First-principles data

According to rev-vdW-DF2, further Br atom added to Mo(110) with an existing Br coverage of 3.6 atoms nm⁻² (1.12 nm² cell) has a shortest bond from adsorbate Br to surface Mo of 2.63 Å.
According to r2SCAN+rVV10, HBr adsorbed on bare β-Mo2N(001) (coverage 0.69 per nm², intact) (remark: the surface is metastable, as it has a lower form; at best metastable, as a reacted form is lower in r2SCAN+rVV10) has a shortest bond from adsorbate Br to surface Mo of 2.75 Å and a largest change in Br-H bond length on adsorption of 0.027 Å.